## cubic Cu6TaNbSe8 (F-43m)
vdW-DF results
computed widest gap in the density of states around EF: 1.434 eV
computed ε(lowest unoccupied) − ε(highest occupied): 1.434 eV

## cubic KYRuH6 (F-43m), barium on the potassium site (Ba_K), 1 in 8
DFT-PBEsol results
remark: doubtful: the moment doesn't fit the electron count, so bands are partly filled on this k-mesh
computed widest gap in the density of states around EF: 2.072 eV
computed ε(lowest unoccupied) − ε(highest occupied): 0.000 eV